Calculated properties

r2SCAN+rVV10 predicts that Rb3KNp2Se6 (rubidium potassium neptunium selenide) in C2/m has an E_f of -1.57 eV atom⁻¹.
r2SCAN predicts that the La-Rh-Al compound LaRh2Al9 in P6/mmm has an E_f of -0.58 eV atom⁻¹.
r2SCAN+rVV10 predicts that BaSr2GeI8 in P2/m has an E_f of -1.50 eV atom⁻¹.
r2SCAN predicts that BaRh3Ge6 (barium rhodium germanide) in Cmcm has an E_f of -0.47 eV atom⁻¹.
r2SCAN+U gives Rb2MgNp3O12 (rubidium magnesium neptunium oxide) in C2/m an E_f of -2.64 eV atom⁻¹.
r2SCAN predicts that Zr2CoH5 (zirconium cobalt hydride) in P4/ncc has an E_f of -0.47 eV atom⁻¹.
r2SCAN+rVV10 predicts that La6AsSe5 in C2/m has an E_f of -2.23 eV atom⁻¹.
r2SCAN gives BiGaO3 (bismuth gallium oxide) in Pmc21 an E_f of -1.66 eV atom⁻¹.
r2SCAN+rVV10 predicts that CaMn2Bi2 in P-3m1 has an E_f of -0.41 eV atom⁻¹.
r2SCAN predicts that the Y-Sc-Ag compound YSc2Ag3 in P4/mmm has an E_f of -0.28 eV atom⁻¹.
r2SCAN predicts that the Sc-Nb-Co compound ScNbCo2 in P4/mmm has an E_f of -0.23 eV atom⁻¹.
r2SCAN+rVV10 gives La2MgCoBi in P4/mmm an E_f of -0.48 eV atom⁻¹.